First-principles data

- M-type yttrium tantalate: PBEsol relative total energy (P2/c phase taken as zero) 5.85 meV atom⁻¹
- fergusonite YNbO4 (space group C2/c): PBEsol relative total energy (P2/c phase taken as zero) -0.28 meV atom⁻¹
- zinc-blende SnGe: PET-OMAD-S (machine-learned potential) relative total energy (P2/c phase taken as zero) -67.81 meV atom⁻¹
- α′-CoFe: EAM (force field) relative total energy (P2/c phase taken as zero) 4.46 meV atom⁻¹
- SiSn (space group P63/mmc): LAK (remark: doubtful: it includes the strain energy of another functional's geometry) relative total energy (P2/c phase taken as zero) 112.2 meV atom⁻¹